HSE06 hybrid DFT run on W on In's site with added H near the interface of amorphous HfO2 on amorphous In3GaZn2O8, 1.3 Å into the amorphous In3GaZn2O8 from interface 1 (remark: one site in one model; one charge is only metastable; the glass itself may hold the carrier; includes a wider rearrangement of the stack; its depth differs with its charge; this method missed its lab check) finished: ε(+4/+3) − E_VBM, a-In₃GaZn₂O₈ = 2.43 eV, ε(+3/+2) − E_VBM, a-In₃GaZn₂O₈ = 2.91 eV, ε(+3/+1) − E_VBM, a-In₃GaZn₂O₈ = 2.64 eV
TASK run on interstitial H near the interface of amorphous Al2O3 on amorphous In3GaZn2O8, 6.8 Å into the amorphous In3GaZn2O8 from interface 2, bonded to 1 O at charge +1, bonded to 1 In + 1 Zn at charge -1 (remark: one site in one model; one charge is only metastable; the same calculation in HSE06 missed its lab check) finished: ε(+1/-1) − E_VBM, a-In₃GaZn₂O₈ = 2.56 eV